Relaxed structures from a DFT study of interstitial H at the threading screw (c-type) dislocation in AlN (P63mc)

They can include metastable forms and reference structures, such as a clean host or a free molecule. Learned potentials proposed many of the starting structures, and made any amorphous part.

The defect in the dipole's cell (Al336HN336, charge -3), relaxed in r2SCAN:
673
Lattice="17.0646 -18.8737 2.4891 20.2065 18.8737 -2.4891 0 0 9.9566" pbc="T T T"
N 26.636 11.68 -1.405
N 17.381 11.666 -1.334
N 15.845 14.324 -1.325
N 20.459 11.688 -1.203
N 23.55 11.691 -1.226
N 18.911 14.401 -1.103
Al 14.233 9.885 -1.029
N 22.002 14.401 -1.041
Al 26.668 9.878 -0.863
Al 15.804 7.217 -0.834
Al 17.353 9.881 -0.769
Al 15.795 12.543 -0.831
N 20.445 17.108 -0.793
Al 18.903 7.184 -0.653
Al 25.121 7.183 -0.742
Al 20.453 9.884 -0.653
Al 23.561 9.884 -0.684
Al 25.114 12.576 -0.66
Al 17.35 4.496 -0.572
Al 22.013 7.184 -0.621
Al 18.895 12.585 -0.625
Al 22.004 12.583 -0.567
Al 20.461 4.489 -0.473
Al 23.584 4.484 -0.521
Al 17.329 15.278 -0.527
Al 20.442 15.278 -0.387
Al 22.031 1.799 -0.229
N 4.916 4.502 -0.094
N 31.342 1.997 -0.02
Al 14.112 -0.937 0.149
Al 1.799 0.884 0.097
Al 4.902 0.881 0.113
Al 35.96 0.883 0.131
N 7.99 4.601 0.119
Al 32.788 0.951 0.247
N 9.366 2.056 0.196
N 32.86 4.574 0.203
Al 26.607 -0.922 0.277
Al 7.965 0.923 0.282
N 9.597 7.203 0.403
Al 15.77 -3.578 0.471
Al 25.095 -3.591 0.527
H 29.709 0.264 0.529
Al 6.461 3.589 0.501
N 11.156 9.882 0.541
N 11.049 -4.494 0.603
N 11.168 4.511 0.58
N 29.8 -4.522 0.651
Al 29.732 -1.37 0.709
Al 11.081 1.32 0.657
N 29.707 4.521 0.681
Al 12.667 -3.532 0.801
Al 7.984 6.339 0.815
N 12.714 7.201 0.751
Al 26.609 -6.342 0.891
Al 28.107 -3.75 0.933
Al 31.339 3.584 0.899
Al 9.48 3.744 0.898
N 28.183 7.205 0.884
N 14.263 9.891 0.872
N 31.518 -1.944 1.047
N 12.872 1.925 0.997
N 26.629 9.88 1.036
N 7.959 -4.501 1.079
N 14.28 4.539 1.072
N 26.608 4.504 1.12
N 15.82 7.203 1.066
N 17.364 9.894 1.129
N 15.809 12.594 1.062
Al 11.13 -6.276 1.181
Al 11.123 6.301 1.161
N 18.904 7.179 1.248
N 25.079 7.194 1.154
N 20.451 9.893 1.248
N 23.54 9.897 1.216
N 25.087 12.594 1.242
Al 9.572 -8.986 1.327
Al 29.746 -6.295 1.263
N 28.098 1.772 1.333
N 17.35 4.469 1.328
Al 29.777 6.287 1.281
N 21.995 7.184 1.281
Al 12.677 8.994 1.312
N 18.906 12.606 1.274
N 21.996 12.601 1.333
N 4.892 -4.479 1.365
N 9.435 -1.792 1.378
N 20.446 4.47 1.429
N 23.54 4.478 1.381
N 17.349 15.315 1.362
N 15.778 1.74 1.54
Al 12.692 3.65 1.526
Al 28.221 8.985 1.475
Al 14.224 11.688 1.466
N 20.446 15.304 1.511
Al 8.008 -6.308 1.569
Al 9.536 -3.648 1.572
Al 31.319 -3.645 1.614
N 6.394 -1.778 1.556
N 34.403 -1.745 1.617
N 25.048 1.776 1.564
Al 28.191 3.605 1.583
Al 14.237 6.33 1.558
Al 26.662 6.297 1.642
Al 15.788 9.001 1.613
N 3.337 -1.77 1.684
N 18.885 1.764 1.654
N 21.986 1.766 1.673
Al 25.104 8.982 1.725
Al 17.335 11.69 1.743
Al 26.65 11.65 1.681
Al 15.749 14.403 1.717
Al 17.336 6.289 1.802
Al 18.893 8.985 1.796
Al 22 8.986 1.837
Al 6.458 -3.612 1.941
Al 15.772 3.595 1.887
Al 20.448 6.287 1.908
Al 23.557 6.29 1.862
Al 20.441 11.687 1.873
Al 23.55 11.683 1.852
N 17.311 -0.935 1.968
N 20.432 -0.927 1.972
N 23.538 -0.933 2.014
N 1.794 0.925 1.999
N 4.903 0.927 2.019
N 35.945 0.936 2.028
Al 25.115 3.604 1.959
Al 18.869 14.39 1.973
Al 21.992 14.38 2.035
Al 3.349 -3.6 2.089
N 14.104 -0.998 2.066
N 26.6 -0.937 2.148
Al 10.637 -0.608 2.148
Al 14.151 0.922 2.138
Al 18.887 3.595 2.061
Al 22.003 3.595 2.084
N 18.877 -3.613 2.249
Al 32.751 -0.937 2.23
Al 29.303 0.616 2.154
N 7.978 0.934 2.152
Al 26.543 0.909 2.246
N 32.749 0.977 2.163
N 18.869 -14.376 2.338
N 21.99 -3.615 2.274
Al 7.86 -0.903 2.257
Al 17.319 0.906 2.313
Al 20.418 17.073 2.278
N 15.752 -14.364 2.423
N 20.432 -6.296 2.438
N 15.759 -3.625 2.367
N 25.101 -3.625 2.43
Al 1.784 -0.909 2.386
Al 4.879 -0.915 2.362
Al 35.936 -0.906 2.371
Al 20.438 0.908 2.359
Al 23.539 0.909 2.356
N 6.471 3.616 2.406
N 17.319 -11.684 2.517
N 20.426 -11.682 2.491
N 18.876 -8.989 2.521
N 17.325 -6.298 2.486
N 23.544 -6.306 2.538
N 23.521 -11.655 2.613
N 15.774 -8.991 2.632
N 21.98 -8.981 2.557
N 11.08 1.107 2.629
N 14.214 -11.651 2.692
N 25.095 -9.006 2.737
N 14.213 -6.336 2.685
N 12.638 -3.692 2.702
Al 15.745 -1.772 2.698
Al 18.877 -1.78 2.651
Al 21.991 -1.781 2.677
N 29.693 -1.109 2.658
Al 3.348 1.779 2.688
N 8.02 6.332 2.714
N 26.641 -6.347 2.787
N 28.179 -3.747 2.789
Al 25.091 -1.778 2.804
Al 6.45 1.777 2.796
Al 34.364 1.767 2.776
N 9.553 3.716 2.765
N 31.293 3.717 2.802
Al 17.312 -15.296 2.877
Al 20.42 -15.299 2.866
N 12.646 -8.982 2.888
Al 20.435 -4.476 2.909
Al 14.203 -15.287 3.03
Al 18.874 -12.6 3.038
N 11.079 -11.658 2.998
Al 17.332 -4.475 2.955
Al 23.539 -4.481 3
Al 4.905 4.478 2.981
Al 15.772 -12.593 3.135
Al 21.97 -12.593 3.089
Al 17.334 -9.896 3.146
Al 20.427 -9.889 3.111
Al 18.884 -7.183 3.069
Al 21.978 -7.177 3.1
N 11.086 -6.303 3.082
Al 28.151 -1.902 3.127
Al 9.526 1.882 3.126
N 11.16 6.291 3.063
Al 23.513 -9.877 3.228
N 9.532 -8.98 3.226
Al 15.794 -7.197 3.191
N 29.782 -6.295 3.164
Al 14.243 -4.53 3.161
Al 12.701 -1.949 3.247
Al 7.974 4.53 3.239
N 29.736 6.324 3.18
N 12.713 8.972 3.212
Al 14.235 -9.877 3.327
Al 25.069 -7.206 3.281
Al 26.606 -4.536 3.285
Al 32.888 4.544 3.255
Al 12.68 -12.556 3.38
N 9.425 -3.762 3.429
Al 31.312 1.97 3.354
N 12.685 3.553 3.421
N 28.191 9.001 3.375
N 14.271 11.667 3.364
Al 26.634 -9.881 3.475
Al 12.682 -7.195 3.477
N 7.95 -6.334 3.47
N 31.3 -3.526 3.512
N 28.069 3.76 3.454
N 14.258 6.277 3.452
N 26.606 6.342 3.544
Al 9.566 7.193 3.475
N 15.815 8.974 3.511
Al 11.123 -9.886 3.628
Al 28.189 -7.19 3.581
N 25.081 9.001 3.626
Al 11.127 9.887 3.621
N 17.374 11.673 3.638
N 26.637 11.678 3.582
N 15.849 14.369 3.598
Al 11.11 -4.518 3.676
N 10.957 -1.36 3.731
N 29.601 1.379 3.741
Al 11.089 4.507 3.677
Al 29.742 4.521 3.744
N 17.354 6.265 3.701
N 18.91 8.971 3.695
N 21.999 8.984 3.739
Al 9.568 -7.202 3.848
Al 29.715 -4.493 3.755
N 15.796 3.557 3.778
N 20.449 6.271 3.808
N 23.536 6.281 3.765
Al 12.669 7.191 3.839
N 20.458 11.689 3.774
N 23.548 11.7 3.753
N 6.425 -3.584 3.851
N 25.073 3.582 3.87
N 18.913 14.395 3.875
N 22.009 14.404 3.937
N 3.334 -3.574 3.989
N 14.15 0.851 4.044
N 18.893 3.57 3.96
N 21.986 3.572 3.984
Al 28.217 7.205 3.955
Al 14.231 9.884 3.952
N 7.884 -0.873 4.101
N 32.751 -0.852 4.141
N 26.546 0.869 4.101
Al 12.436 1.742 4.121
Al 14.206 4.487 4.121
Al 15.781 7.189 4.142
Al 26.663 9.88 4.119
Al 15.794 12.576 4.123
Al 7.965 -4.6 4.207
Al 9.297 -2.05 4.179
N 17.32 0.874 4.206
Al 27.966 2.045 4.208
Al 26.617 4.589 4.246
Al 25.094 7.217 4.239
Al 17.343 9.88 4.203
N 20.466 17.107 4.179
Al 30.988 -1.671 4.277
N 1.781 -0.88 4.285
N 4.871 -0.883 4.263
N 35.935 -0.871 4.262
N 20.433 0.879 4.258
N 23.522 0.876 4.257
Al 18.889 7.183 4.323
Al 20.447 9.885 4.325
Al 23.552 9.896 4.296
Al 25.117 12.584 4.317
Al 4.896 -4.503 4.442
Al 17.318 4.486 4.402
Al 21.998 7.19 4.359
Al 18.894 12.581 4.352
Al 22.003 12.586 4.411
Al 17.337 15.27 4.448
N 18.905 -1.812 4.55
Al 20.44 4.492 4.505
Al 23.549 4.497 4.459
N 15.826 -1.831 4.59
N 22.01 -1.813 4.578
Al 34.313 -1.788 4.641
N 3.367 1.807 4.588
Al 15.706 1.794 4.569
Al 20.45 15.278 4.587
Al 6.429 -1.813 4.698
N 25.13 -1.819 4.705
N 6.497 1.807 4.696
Al 18.869 1.803 4.726
Al 25.09 1.801 4.698
N 34.424 1.832 4.673
N 17.31 -15.26 4.778
N 20.423 -15.264 4.767
N 20.448 -4.499 4.81
Al 3.332 -1.809 4.77
Al 21.989 1.804 4.757
N 14.191 -15.249 4.929
N 18.876 -12.58 4.938
N 17.341 -4.507 4.855
N 23.564 -4.508 4.902
N 4.929 4.495 4.884
N 15.761 -12.571 5.036
N 21.983 -12.576 4.991
N 17.331 -9.895 5.046
N 20.435 -9.886 5.013
N 18.888 -7.195 4.97
N 21.995 -7.19 5.001
N 28.228 -1.961 4.965
Al 17.357 -0.884 5.041
N 9.635 1.875 4.987
N 23.537 -9.88 5.127
N 15.793 -7.223 5.09
N 14.276 -4.615 5.056
N 12.931 -2.088 5.071
Al 20.455 -0.884 5.05
Al 23.568 -0.883 5.097
Al 1.803 0.884 5.075
Al 4.921 0.878 5.097
Al 35.965 0.886 5.098
N 8.037 4.528 5.128
N 32.897 4.621 5.149
Al 17.297 -17.093 5.182
N 14.215 -9.866 5.226
N 25.101 -7.219 5.178
N 26.664 -4.561 5.176
Al 14.313 -0.932 5.169
Al 26.748 -0.94 5.225
Al 8.094 0.909 5.222
N 31.497 2.074 5.202
N 12.656 -12.519 5.273
Al 18.897 -3.576 5.329
Al 32.896 0.927 5.259
Al 18.867 -14.399 5.416
N 26.666 -9.89 5.375
N 12.653 -7.198 5.38
Al 15.798 -3.591 5.436
Al 22.002 -3.578 5.352
N 9.605 7.193 5.374
Al 15.76 -14.397 5.501
N 11.093 -9.873 5.528
N 28.235 -7.213 5.48
Al 20.439 -6.275 5.516
Al 25.11 -3.583 5.514
Al 6.472 3.575 5.492
N 11.157 9.874 5.521
Al 17.329 -11.698 5.595
Al 20.424 -11.691 5.569
Al 18.884 -8.986 5.598
Al 21.976 -8.976 5.637
Al 17.345 -6.282 5.561
Al 23.541 -6.28 5.618
N 11.099 -4.505 5.568
Al 11.218 -1.461 5.57
N 11.172 4.509 5.57
N 29.717 4.541 5.637
Al 23.51 -11.673 5.699
Al 15.799 -8.997 5.713
N 9.541 -7.191 5.749
N 29.812 -4.519 5.651
Al 29.803 1.292 5.697
N 12.709 7.188 5.737
Al 14.235 -11.667 5.769
Al 25.078 -8.994 5.817
Al 14.271 -6.341 5.779
Al 12.805 -3.758 5.83
Al 9.564 3.553 5.821
Al 8.012 6.297 5.788
N 14.266 9.874 5.85
Al 26.636 -6.311 5.864
Al 28.189 -3.574 5.873
Al 31.401 3.756 5.916
N 28.184 7.222 5.856
Al 12.68 -8.986 5.967
N 9.405 -1.944 5.998
N 28.031 1.933 6.034
N 14.282 4.494 6.004
N 15.818 7.186 6.038
N 26.643 9.908 6.018
N 15.858 12.524 6.025
Al 11.123 -11.671 6.082
N 7.975 -4.54 6.109
N 12.707 1.768 6.097
N 26.619 4.545 6.147
N 25.082 7.211 6.139
N 17.377 9.866 6.103
Al 11.133 -6.29 6.153
Al 11.117 6.285 6.154
N 18.91 7.171 6.224
N 20.458 9.888 6.226
N 23.545 9.904 6.196
N 25.102 12.609 6.216
Al 9.575 -8.985 6.302
Al 29.744 -6.285 6.255
N 4.901 -4.468 6.343
N 31.399 -1.763 6.273
N 17.352 4.471 6.306
Al 29.775 6.306 6.254
N 22 7.182 6.26
Al 12.678 8.984 6.29
N 18.922 12.59 6.255
N 22.008 12.602 6.311
Al 12.691 3.617 6.441
N 20.453 4.468 6.407
N 23.55 4.471 6.36
Al 14.241 11.67 6.433
N 17.39 15.291 6.36
Al 9.559 -3.645 6.549
Al 31.33 -3.604 6.543
N 34.464 -1.774 6.543
N 15.817 1.771 6.474
Al 14.236 6.297 6.515
Al 28.228 9.001 6.453
N 20.473 15.301 6.487
Al 8.016 -6.332 6.573
N 6.492 -1.748 6.595
N 25.125 1.745 6.597
N 18.902 1.767 6.628
Al 28.214 3.64 6.593
Al 26.666 6.329 6.643
Al 15.791 8.985 6.587
N 3.366 -1.767 6.67
N 22.01 1.764 6.659
Al 25.113 9 6.707
Al 17.365 11.648 6.722
Al 26.677 11.69 6.657
Al 15.851 14.273 6.73
Al 17.34 6.288 6.779
Al 23.565 6.288 6.841
Al 18.904 8.973 6.775
Al 22.009 8.985 6.816
Al 23.565 11.689 6.83
Al 6.479 -3.603 6.923
N 17.363 -0.934 6.946
Al 15.779 3.603 6.866
Al 25.132 3.595 6.942
Al 20.454 6.284 6.887
Al 20.457 11.68 6.852
N 14.332 -0.95 7.032
N 20.46 -0.927 6.952
N 23.576 -0.936 6.994
Al 11.515 0.82 7.046
N 1.815 0.926 6.976
N 4.936 0.93 6.993
N 35.979 0.935 7.003
Al 18.895 3.596 7.037
Al 18.91 14.374 6.953
Al 22.014 14.379 7.014
N 17.317 -17.061 7.081
Al 3.36 -3.598 7.072
N 26.768 -0.981 7.141
Al 14.334 0.881 7.139
N 32.914 0.949 7.129
N 8.129 0.956 7.142
Al 22.013 3.593 7.067
N 18.893 -3.613 7.23
Al 8.155 -0.961 7.209
Al 32.969 -0.898 7.216
Al 30.2 -0.654 7.154
Al 26.78 0.932 7.213
N 18.875 -14.377 7.317
N 15.783 -3.624 7.343
N 22.003 -3.615 7.252
Al 4.936 -0.911 7.337
N 11.366 -0.901 7.27
Al 35.976 -0.908 7.343
Al 17.35 0.908 7.285
Al 20.458 0.908 7.338
Al 23.585 0.905 7.338
Al 20.466 17.068 7.262
N 15.759 -14.362 7.402
N 20.439 -6.299 7.417
N 25.117 -3.626 7.412
Al 1.809 -0.909 7.363
N 6.487 3.611 7.39
N 17.324 -11.682 7.495
N 20.433 -11.685 7.47
N 18.881 -8.991 7.499
N 21.987 -8.988 7.537
N 17.333 -6.301 7.462
N 23.55 -6.306 7.518
N 23.537 -11.677 7.596
N 15.778 -8.984 7.612
Al 18.907 -1.78 7.634
N 14.224 -11.634 7.668
N 25.099 -9.011 7.714
N 14.226 -6.317 7.679
N 12.694 -3.682 7.684
Al 15.822 -1.782 7.718
Al 22.017 -1.781 7.654
Al 25.151 -1.769 7.747
N 29.813 1.071 7.698
Al 3.371 1.777 7.663
Al 6.504 1.758 7.739
N 9.59 3.7 7.72
N 8.029 6.338 7.681
Al 20.427 -15.3 7.844
N 26.654 -6.358 7.755
N 28.216 -3.727 7.77
Al 34.428 1.782 7.79
N 31.33 3.75 7.767
Al 17.317 -15.295 7.856
N 12.647 -8.966 7.867
Al 17.345 -4.481 7.931
Al 20.446 -4.477 7.887
Al 14.21 -15.281 8.003
Al 18.878 -12.6 8.017
N 11.088 -11.645 7.984
Al 18.889 -7.184 8.048
Al 23.549 -4.478 7.981
Al 12.747 -1.817 7.957
Al 4.914 4.472 7.962
Al 15.776 -12.588 8.111
Al 21.977 -12.601 8.07
Al 17.337 -9.894 8.126
Al 20.431 -9.892 8.09
Al 21.984 -7.181 8.078
N 11.086 -6.254 8.055
Al 31.365 1.902 8.109
N 11.163 6.298 8.054
Al 23.522 -9.891 8.205
N 9.538 -8.956 8.204
Al 15.801 -7.191 8.177
N 29.786 -6.318 8.153
Al 14.264 -4.506 8.183
Al 26.625 -4.548 8.226
Al 7.996 4.539 8.178
N 29.737 6.3 8.154
N 12.714 8.98 8.19
Al 14.238 -9.863 8.307
Al 25.076 -7.21 8.253
Al 28.199 -1.984 8.327
Al 9.522 1.971 8.313
N 12.835 3.734 8.322
Al 32.905 4.538 8.269
N 14.273 11.664 8.334
Al 12.701 -12.527 8.365
N 31.476 -3.776 8.412
N 14.296 6.328 8.417
N 28.194 8.989 8.353
Al 26.636 -9.892 8.452
Al 12.68 -7.174 8.452
N 7.997 -6.26 8.467
N 9.568 -3.467 8.465
N 28.216 3.526 8.497
N 26.648 6.28 8.536
Al 9.569 7.193 8.458
N 15.826 8.989 8.488
Al 11.125 -9.871 8.609
Al 28.193 -7.199 8.564
Al 11.151 4.498 8.635
N 25.093 8.981 8.605
Al 11.125 9.883 8.599
Al 11.166 -4.457 8.663
Al 29.785 -4.504 8.71
N 29.929 -1.485 8.705
N 11.274 1.438 8.682
Al 29.803 4.493 8.741
N 17.368 6.274 8.682
N 23.551 6.268 8.74
N 18.918 8.97 8.676
N 22.005 8.978 8.716
Al 9.586 -7.176 8.84
N 6.455 -3.56 8.814
N 15.827 3.573 8.776
N 25.108 3.56 8.832
N 20.46 6.268 8.787
Al 12.683 7.2 8.807
N 18.915 3.57 8.937
Al 28.231 7.19 8.943
N 3.359 -3.572 8.97
N 14.335 0.865 8.992
N 22.01 3.569 8.965
N 8.109 -0.86 9.138
N 32.982 -0.867 9.069
N 26.765 0.85 9.128
Al 12.936 2.05 9.137
Al 14.284 4.586 9.126
Al 8.054 -4.471 9.153
Al 31.58 -2.067 9.179
N 4.93 -0.874 9.229
N 36.003 -0.875 9.244
N 17.371 0.874 9.185
N 20.464 0.878 9.236
N 23.582 0.871 9.23
Al 26.707 4.472 9.193
N 1.818 -0.879 9.261
Al 28.506 1.683 9.277
Al 4.929 -4.491 9.419
Al 9.742 -1.733 9.445
N 18.879 -1.809 9.534
Al 6.525 -1.798 9.612
N 15.742 -1.811 9.62
N 21.993 -1.813 9.553
N 25.087 -1.831 9.644
N 3.356 1.808 9.564
N 6.45 1.819 9.639
Al 15.805 1.798 9.599
Al 25.2 1.789 9.619
N 20.432 -15.265 9.744
Al 3.377 -1.804 9.738
Al 34.434 -1.8 9.676
Al 18.906 1.803 9.709
N 34.406 1.822 9.689
N 17.32 -15.258 9.757
N 17.315 -4.498 9.833
N 20.435 -4.498 9.788
N 12.569 -1.897 9.812
N 14.208 -15.244 9.906
N 18.877 -12.577 9.917
N 18.878 -7.19 9.949
N 23.549 -4.511 9.881
N 15.765 -12.564 10.012
N 21.985 -12.581 9.97
N 17.324 -9.884 10.025
N 20.432 -9.886 9.991
N 21.987 -7.192 9.978
Al 17.318 -0.881 10.03
Al 20.44 -0.885 10.028
N 23.532 -9.885 10.102
N 15.769 -7.193 10.074
N 26.616 -4.617 10.121
N 14.192 -4.52 10.075
Al 23.547 -0.885 10.066
Al 17.32 -17.092 10.162
N 14.211 -9.86 10.205
N 25.086 -7.235 10.151
N 28.008 -2.062 10.177
N 12.668 -12.522 10.26
N 12.635 -7.187 10.349
Al 18.881 -3.575 10.306
Al 21.99 -3.578 10.33
Al 18.875 -14.397 10.394
N 26.664 -9.893 10.354
Al 15.77 -14.389 10.478
Al 20.426 -11.692 10.547
N 11.091 -9.874 10.506
N 28.224 -7.217 10.466
Al 17.333 -6.273 10.543
Al 20.432 -6.273 10.494
Al 17.33 -11.691 10.573
Al 18.881 -8.982 10.577
Al 21.974 -8.977 10.613
Al 23.533 -6.284 10.593
Al 23.513 -11.676 10.671
Al 15.789 -8.979 10.692
N 9.538 -7.188 10.736
Al 14.23 -6.29 10.75
Al 14.24 -11.661 10.752
Al 25.072 -9.004 10.794
Al 12.676 -8.978 10.944
Al 11.123 -11.678 11.056
N 17.311 -17.061 12.062
